Calculated properties

Na2Dy3O10B3 (space group Cm, #8) by r²SCAN (remark: without LO-TO splitting) -> highest zone-center phonon 1409 cm-1
TlY2Th2O6 (space group I4/mmm) by r²SCAN -> magnetic moment 0.00 μB/atom
SiI3 (disilicon hexaiodide) (space group R-3, #148) by HSE06+D3 -> calculated least direct gap 3.80 eV, density 4.36 g/cm³
Zn2NiLi6Si3 (space group Cc, #9) by r²SCAN -> ratio of the second-greatest to the greatest of the three principal plasma energies 0.96
IrTe2 (iridium ditelluride) (space group C2/m, #12) by r2SCAN+rVV10 -> density 10.37 g/cm³, energy above competing phases -59 meV/atom, cohesive energy 4.54 eV/atom, states at Fermi level 0.17 per eV per atom [measured: IrTe2 (P-3m1): density = 10.3 g/cm³ (X-ray density)]
PbFCl-type calcium fluoride bromide by r²SCAN -> calculated band gap 5.88 eV
ReO2N (space group Cmcm, #63) by r2SCAN+rVV10 (remark: without LO-TO splitting) -> highest zone-center phonon 1223 cm-1
PtCu4Al2 (space group C2/m) by r²SCAN -> width of the hyperbolic range of photon energy 0.00 eV, chroma C* 12, lightness L* 80, redness a* 9, yellowness b* 9, least plasma energy over polarisations 6.09 eV
vacancy-ordered double perovskite caesium hexachlorogermanate by HSE06 -> static dielectric constant 5.8
LiClF2 (space group C2/c, #15) by r2SCAN+rVV10 -> formation energy -1.79 eV/atom
Nb3Hf2H (space group I-4m2, #119) by PBEsol -> logarithmic mean energy of the phonons that couple 13.0 meV, London penetration depth without defects 52 nm, coherence length without defects 32 nm, spread of the superconducting gap over the Fermi surface 41 %, product of λ and the phonons' mean square energy 419 meV²
SiSe2 (silicon(IV) selenide) (space group I-42d, #122), gap: HSE06, wavelength: 589, thickness: 500 by r2SCAN+rVV10 -> calculated Kane energy of the transition across the least direct gap 0.00 eV